compound; space group; case; method; remark; result
monoclinic ZrO2; P21/c; C on O's site next to Si on Zr's site, charge +3, spin 1/2, on the O site with 3 Zr at a mean 2.09 Å, about C1 symmetry, nucleus: O with 1 Si at 1.74 Å and 3 Zr at 2.21 to 2.46 Å, 2.63 Å from the atom with the most spin; DD-PBE0 on HSE06 geometries; -; "¹⁷O isotropic hyperfine coupling constant -8.28 MHz; electron–nuclear dipolar coupling constant T for ¹⁷O (A∥ = A_iso + 2T) -2.84 MHz; ¹⁷O quadrupolar coupling constant CQ -2.63 MHz; local spin population from Voronoi analysis 0.017 electrons"
MoSi2(10-11) surface reaction SiBr3Cl* → SiBr2Cl* + Br* (hexagonal crystal structure, Si-terminated slab); -; -; harmonic transition-state theory on rev-vdW-DF2; "this method missed its lab check on barriers; the surface itself rearranges"; "log10(kf/s⁻¹) at 200 °C 7.0; log10(kf/s⁻¹) at 300 °C 8.0; log10(kf/s⁻¹) at 400 °C 8.7; log10 of the reverse rate constant in s⁻¹ at 300 °C, per site at unit coverages -1.0; log10 of the reactive sticking probability at 300 °C -4.8"